According to HSE06, In2NaI2Cl [C2/c] (remark: doubtful: it includes the strain energy of another functional's geometry) has an alloy formation enthalpy from the Immm parent compounds NaIn2I3 and NaIn2Cl3 of -6.700 meV atom⁻¹.
At the LAK level, TlPtHfLi [F-43m] shows an electron effective mass of 1.08 m₀.
According to HSE06, Mo2W4VTa [P-4m2] has a calculated band-gap energy of 0.00 eV.
At the PBEsol level, ullmannite-type IrSbS shows a Hill-averaged shear modulus GH of 95.16 GPa, a VRH Young's modulus of 238.7 GPa, a second-order elastic constant C11 of 324.2 GPa, a second-order elastic constant C12 of 80.76 GPa and a second-order elastic constant C44 of 80.65 GPa.
At the r2SCAN level, BaAg2GeSi [Fmm2] (remark: doubtful: two programs disagree under PBEsol) shows a unit-cell parameter c of 10.59 Å.
According to PET-OMAD-S (machine-learned potential), Bi2PbCd [I-42d] has a second-order elastic constant C44 of 13.02 GPa, a highest Gamma-point phonon wavenumber of the calculated cell of 135.7 cm⁻¹, a polycrystalline Poisson's ratio ν (Hill average) of 0.387, a polycrystalline longitudinal sound velocity of 2.403 km s⁻¹, a polycrystalline transverse sound velocity of 1.031 km s⁻¹ and an elastic Debye temperature θD of 102.3 K.
At the MACE-MPA-0 (machine-learned potential) level, Al3Sb2As [Cm] shows a Hill-averaged shear modulus GH of 26.58 GPa, a VRH Young's modulus of 68.92 GPa, a polycrystalline Poisson's ratio ν (Hill average) of 0.297, a calculated Vickers hardness (empirical relation) of 4.013 GPa, a polycrystalline longitudinal sound velocity of 4.785 km s⁻¹ and a polycrystalline transverse sound velocity of 2.573 km s⁻¹.
According to LDA, NiCuMoTi3 [I4/mmm] has a DOS near EF (about ±0.4 eV) of 1.115 states/eV per atom.
At the HSE06 level, AlMnCr [I4mm] shows a volume of 11.6 Å³/atom.
At the HISS level, β-ZrSi [Cmcm] (+2.4% uniaxial strain along [010], other dimensions held) shows a calculated band-gap energy of 0.00 eV. Experimentally, unstrained ZrSi (B27, Pnma) has a band gap of 0 eV (metallic, no gap).
According to BEEF-vdW, Sn4S5Se3 [P3m1] (remark: doubtful: it relaxed to a cell whose proportions differ from the given one's by over 8%) has an electron effective mass of 0.58 m₀.
At the HSE06 level, GeSn2S2Se4 [P3m1] shows a calculated band-gap energy of 0.67 eV.